Simulation summary

stannite CuMn<sub>2</sub>InSe<sub>4</sub> was studied in vdW-DF-C09, where its maximum spin magnetic moment on a single atom equals 4.435 μB.
Within r²SCAN, Ni<sub>2</sub>CoAl<sub>3</sub> [Cmmm] (on the lattice of Ru2CoAl3) is found to have a magnetic moment of 0.27 μB/atom.